Simulation summary

r2SCAN run on Pd3FePt4 (P4/mmm) finished: bulk modulus = 221 GPa